DFT results

At the optB88-vdW//r2SCAN+rVV10 level, the reaction EtOH → OEt* + H* (by O-H scission, opening one of the surface's Si-O bonds; EtOH = ethanol) on methylated amorphous SiO2 (a model of SiOCH), with 2.8 Si-CH3 and 1.4 OH per nm² (1.45 nm² cell) (remark: r2SCAN+rVV10 missed its lab check on barriers; one patch of a glass that a learned potential made; the slab may have a lower form) shows a reaction barrier from the adsorbed state of 0.98 eV and an energy of the transition state with respect to the separated reactants of 0.11 eV.

According to HSE06-D3(BJ)//r2SCAN+rVV10, the reaction FC6H4NH2 → C6H5FN* + H* (by N-H scission, opening one of the surface's Si-N bonds) on amorphous Si3N4 with 4.3 NH2 and 4.3 NH per nm² (1.16 nm² cell) (remark: r2SCAN+rVV10 missed its lab check on barriers; a lower path may exist; its edge-sharing tetrahedra may be unusually reactive; one patch of a glass that a learned potential made; the adsorbed and transition states count from slightly different forms of the surface; the slab has a lower form) has a reaction barrier from the adsorbed state of 1.58 eV.